rVV10 run on O [P42/mnm], at a pressure of 3 GPa (remark: doubtful: two programs disagree under rVV10) finished: mean atomic volume = 13.4 Å³/atom
r²SCAN+D3(BJ) run on Hf4ZrS8Te2 [C2/m], at 1 GPa finished: lattice parameter along the a axis = 22.19 angstrom, b lattice parameter = 3.679 angstrom, unit-cell edge length c = 9.000 angstrom, mass density = 6.146 g/cc, average nearest-neighbor distance = 2.555 angstrom, minimum first-shell distance around Te = 2.852 angstrom
PET-OMat-S (machine-learned potential) run on CoPt2Cu2 [P-3m1], +2.4% [0001] uniaxial strain finished: E_strain = 5.732 meV per atom, uniaxial tensile stress (negative in compression) = 5.611 GPa
r2SCAN run on KRuO3 [P21/c], +1% (001) biaxial strain, out-of-plane dimension fixed (remark: doubtful: two programs disagree under PBEsol) finished: magnetization M = 0.20 Bohr magnetons per atom
PBEsol run on NbMo [Pm-3m], -1% uniaxial strain along [110] finished: min. optical phonon freq. at Γ (imag. as negative) = 256.5 1/cm
PET-OMAD-S (machine-learned potential) run on YAsTe [Pnma] finished: mean atomic volume = 24.3 Å³/atom
r2SCAN run on InGaAl4Bi4P2 [Cm] finished: ΔEf = -0.12 eV atom⁻¹
PBEsol run on BaCrMoO6 [Cm] finished: calculated band gap = 0.00 eV
rev-vdW-DF2 run on W5Al [C2/m] finished: density of states N(E) averaged over approximately EF ± 0.2 eV = 0.540 states/eV per atom
PBEsol+DMFT run on V3CoN2 [P63/mmc], at the lattice parameters of V3ZnN2 finished: largest lasting magnetic moment of any d shell in the paramagnetic regime = 0.627 μB, highest instantaneous on-site magnetic moment of the d electrons = 1.847 μB, quasiparticle mass enhancement 1/Z = 1.792
PBEsol run on ordered Ge0.2Si0.8C [P3m1] finished: mean atomic volume = 10.6 Å³/atom
PBEsol+D3(BJ) run on LiAgB2S4 [I-4], strained +3.38% in shear between [110] and [001] finished: calculated lowest direct band-gap energy E_dir = 2.514 eV